At the r2SCAN+rVV10 level, monoclinic C12H8B2Br2O2 in P21/c, #14 shows a conduction-band density-of-states effective mass of 5.4 m_0, a CB effective density of states at room temperature of 3.2e+20 per cm³, an energy separation between the two lowest conduction bands of 0.00 eV, a hole effective mass of 4.5 m_0, a hole DOS effective mass of 5.9 m_0 and a hole effective density of states (Nv) at room temperature of 3.6e+20 per cm³.
According to r²SCAN, triclinic Mg2(SO3)(SO4) in P-1, #2 has an effective hole mass along a direction 21 degrees from the crystallographic b axis of 5.4 m_0, an effective mass of holes at an angle of 23° to [1−10] of 10 m_0 and a hole eff. mass (4° from ab-plane normal) of 48 m_0.
At the r²SCAN level, monoclinic Ba7PdAg4 in Cm, #8 (remark: metallic, and in good metals electrons carry most of the heat) shows a B/G of 2.52, a longitudinal elastic wave velocity (vl) of 2.39 km s⁻¹, a sound velocity vT (shear mode) of 1.22 km s⁻¹, an average speed of sound of 1.36 km s⁻¹, a θD of 116 K and an amorphous limit of the lattice thermal conductivity of 0.22 W/(m·K).
At the r2SCAN+rVV10 level, monoclinic YNpCl6 in C2, #5 shows a volume per atom of 31.2 Å3/atom.
At the r2SCAN+rVV10 shifted to the HSE06 gap level, monoclinic C10H12CuN2O8S2 in P21/c, #14 shows a principal refractive index at 589 nm (3° from a) of 1.61, an index of refraction along b at a wavelength of 589 nm of 1.67 and a principal refractive index at 589 nm (axis nearly normal to the ab plane) of 1.78.
At the r2SCAN+rVV10 level, monoclinic C10H8Cl2I2N2Pt in C2/c, #15 shows a computed minimum direct band gap of 2.68 eV and a computed energy gap including spin-orbit interaction of 2.40 eV.
According to r²SCAN, orthorhombic V3Cr3B8 in Pmm2, #25 has an E_f of -0.65 eV per atom.
At the r²SCAN level, tetragonal BaCa2LaRh in P4/mmm, #123 shows an absorptive part of the interband relative permittivity at 3 eV of 8.6 and an absorptive part of the interband relative permittivity at 5 eV of 3.1.
At the r2SCAN+U level, rhombohedral K2Co3AcF12 in R-3, #148 shows an E_f of -2.94 eV per atom.
According to r2SCAN+U, rhombohedral Ni2Fe3Nb(PO4)6 in R3, #146 has a P–O nearest-neighbor distance of 1.50 Å, a Fe–O nearest-neighbor distance of 1.91 Å, a Nb–O nearest-neighbor distance of 1.91 Å and a Ni–O nearest-neighbor distance of 2.08 Å.
At the r²SCAN level, tetragonal MoCuAl2 in P4/mmm, #123 shows a magnetic moment per atom of 0.00 μB/atom.
According to r²SCAN, Cu7Ag in Fm-3m has a volume per atom of 12.2 Å3/atom.
According to r2SCAN+rVV10, monoclinic CsAgHfS3 in P21/m, #11 has an effective mass of electrons along the crystallographic b axis of 0.36 m_0, an electron effective mass at 8° from the normal to the bc plane of 1.7 m_0 and an electron effective mass along a direction 8° from [001] of 5.6 m_0.
According to r²SCAN, tetragonal ordered CaMgGe0.5Si0.5 in P4mm, #99 has a mh* (ab plane) of 0.22 m_0 and a hole effective mass along c of 24 m_0.
According to r2SCAN+rVV10, monoclinic C8H10CdClN5O2S2 in P21, #4 has a rigidity modulus of 9.3 GPa, an E-modulus of 24.2 GPa, a Poisson's ratio ν of 0.30, a ρ of 2.23 g/cc, a bulk modulus B of 19.7 GPa and a universal anisotropic index of 0.91.
According to r²SCAN, orthorhombic Tb2OsB6 in Pbam, #55 has a volume per atom of 10.8 Å3/atom.
According to r²SCAN, hexagonal AgCrS2 in P63/mmc, #194 has a computed minimum direct band gap of 1.75 eV.
At the r²SCAN level, monoclinic KHAs2O6 in P21/c, #14 shows a rigidity modulus of 19.9 GPa, an E-modulus of 51.3 GPa, a Poisson's ratio ν of 0.29, a ρ of 3.53 g/cc, a bulk modulus B of 37.5 GPa and a universal anisotropic index of 1.6.
According to r²SCAN, the 99Ru nuclear gamma resonance (NGR) spectrum of orthorhombic Nb2Ru3Pt3 in Pmmm, #47 has an average Mössbauer isomer shift (IS) referenced to ruthenium metal of -0.16 mm/s.
According to r²SCAN, orthorhombic SrNiSn3 in Pmn21, #31 has a resistivity × MFP, worst axis of 38.3 ×10⁻¹⁶ Ω m².
According to r²SCAN, orthorhombic Ca3Zn4Ge4 in Immm, #71 has a real dielectric function ε1(633 nm) of 15 and an absorptive part ε2 of the complex permittivity for 633 nm light of 17.
According to r²SCAN, tetragonal TaNiRh2 in P4/mmm, #123 has a L* of 83, a CIE a* of -2, a b* coordinate in CIELAB colour space of 0.00 and a chroma C* of 2.
According to r²SCAN, tetragonal Cs2KLuF6 in I4/m, #87 has a lutetium 4f occupation number per atom of 14, a centre of gravity of the occupied Lu 4f states with respect to the top of the valence band of -0.26 eV, a fluorine 2p occupation number per atom of 5.7 and a centre of gravity of the occupied F 2p states with respect to the top of the valence band of -1.87 eV.
According to r2SCAN+rVV10, monoclinic Li3YSc2Te6 in C2/m, #12 has an energy offset between the first and second valence bands of 0.00 eV.